Computed values

CuAuZnGeSe₄ in I-4 by PBEsol (remark: without LO-TO splitting) → highest phonon wavenumber at q = 0 (without LO–TO splitting) 240 1/cm